First-principles data

Y2NO [No. 166]; PBEsol; intrinsic resistivity at 300 K: 13 μΩ-cm
Nb6VAl [No. 65]; r2SCAN; intrinsic resistivity at 300 K: 76 μΩ-cm
NbMo2Cu [No. 40]; PBEsol (remark: doubtful); intrinsic resistivity at 300 K: 132 μΩ-cm
CaScCu2Si2 [No. 164], in the unit cell of CaScCu2Ga2; PBEsol; intrinsic resistivity at 300 K: 24 μΩ-cm
Ti3Mo [No. 71], in the unit cell of V3Mo; r2SCAN; intrinsic resistivity at 300 K: 38 μΩ-cm
BaSr2CaPt [No. 123]; PBEsol; intrinsic resistivity at 300 K: 27 μΩ-cm
D019 Mg3Y; PBEsol; intrinsic resistivity at 300 K: 36 μΩ-cm
Pd2ZnAl [No. 123], in the unit cell of Pd2AuAl; PBEsol; intrinsic resistivity at 300 K: 12 μΩ-cm
NaBaTa2O6 [No. 123]; PBEsol; intrinsic resistivity at 300 K: 13 μΩ-cm
NbHf3C4 [No. 47]; PBEsol; intrinsic resistivity at 300 K: 17 μΩ-cm
Sc2Rh4ZnGa [No. 123]; PBEsol; intrinsic resistivity at 300 K: 10 μΩ-cm
TaMoCN [No. 25]; r2SCAN (remark: doubtful); intrinsic resistivity at 300 K: 17 μΩ-cm